PBEsol on HSE06 geometries predicts that B<sub>Hf</sub> in monoclinic HfO<sub>2</sub> (charge +1, spin 1, about C1 symmetry, nucleus: O with 3 Hf at 2.21 to 2.28 Å and 2 O at 2.51 to 2.53 Å, with the most spin) (remark: a lower, rearranged state exists) has an isotropic ¹⁷O hyperfine constant A<sub>iso</sub> of -11.9 MHz, a ¹⁷O dipolar hyperfine coupling T (A∥ = a<sub>iso</sub> + 2T) of -40.7 MHz, a ¹⁷O quadrupole coupling constant of -8.41 MHz and a site spin magnetisation (Voronoi-cell integration) of 0.557 electrons.